Calculated properties

1. CdSc₄HfAs₆O₂₄ [Imm2]: DFT-r2SCAN energy above competing phases 13 meV/atom
2. Ta2C [Cmce]: DFT-r2SCAN energy above competing phases 43 meV/atom
3. FeBi₃Sr₂O₁₂ [P3̄1m]: DFT-r2SCAN energy above competing phases 46 meV/atom
4. Al₂Ni₇O₁₀ [P1̄]: r2SCAN+U energy above competing phases 70 meV/atom
5. La2Be30Si3 [P-6]: DFT-r2SCAN energy above competing phases 44 meV/atom, states at Fermi level 0.12 per eV per atom
6. Sn₈Cu₃PdRh₄Zr₈ [P4̄]: DFT-r2SCAN energy above competing phases -25 meV/atom, states at Fermi level 0.34 per eV per atom
7. MnNiF₈ [Imm2]: r2SCAN+rVV10 energy above competing phases -3 meV/atom
8. Sc₄K₃Te₈ [C2/m]: r2SCAN+rVV10 energy above competing phases 40 meV/atom, states at Fermi level 0.20 per eV per atom